Calculated properties

Calculations on the ligand redistribution Co(CH2CHCH2)(CO)3(g) + BCl3(g) → CoCl(CO)3(g) + BCl2CH2CHCH2(g) with ωB97X-D3(BJ) yield a Co-C distance (reacting bond in the first reactant) of 1.99 Å, a Co-C Mayer bond order (reacting bond in the first reactant) of 1.93, a Hirshfeld charge on the Co in the first reactant of -0.02 e, a B-Cl distance (reacting bond in the second reactant) of 1.74 Å, a B-Cl Mayer bond order (reacting bond in the second reactant) of 1.33 and a Hirshfeld charge on the B in the second reactant of 0.16 e.